| formula | case | functional | remark | TS bond length of the reacting H–C pair [Å] | TS bond length of the reacting Ru–O pair [Å] | TS bond length of the reacting O–H pair [Å] | TS bond length of the reacting Ru–C pair [Å] |
|---|---|---|---|---|---|---|---|
| methylated amorphous SiO2 (a model of SiOCH), with 2.8 Si-CH3 and 1.4 OH per nm² | reaction O-H* + Ru(tmm)(CO)3 → O-Ru(CO)3(tmm·H)* (Ru(tmm)(CO)3 = tricarbonyl(trimethylenemethane)ruthenium) at a full inhibitor layer of octylphosphonic acid (bound by OctPO3H2 + OH* → PC8H18O3* + H2O; 0.7 per nm²), 1.45 nm² cell | r2SCAN+rVV10 | one patch of a glass that a learned potential made; the slab may have a lower form | 1.54 | 2.39 | 1.14 | 3.24 |